First-principles data

| crystal | space group | case | functional | ²⁷Al quadrupolar coupling constant [MHz] | site spin magnetisation (Voronoi-cell integration) [electrons] |
|---|---|---|---|---|---|
| alpha-Al2O3 | R-3c | Tc on Al's site, charge 0, spin 1, about C1 symmetry, nucleus: Al with 6 O at 1.85 to 1.98 Å, 3.51 Å from the atom with the most spin | DD-PBE0 on HSE06 geometries | 1.89 | 0.003 |